Ge4Se3S (P-1, No. 2), K_i defect, ordered phase of the alloy
functional: r2SCAN+rVV10
remark: the guest may have taken a host atom's site; this charge state isn't settled
dNN(K–S) at q = -1: 2.94 Å